{"formula": "amorphous oxide of In and Ga in the atomic ratio 1:2", "case": "Ga atom (bonded to 5 O at 1.90 to 2.01 Å), defect-free, quenched sample 4", "xc": "r²SCAN with semicore states", "remark": "such values missed their lab check; a learned potential made the glass", "quadrupole coupling C_Q of ⁷¹Ga [MHz]": 19.5}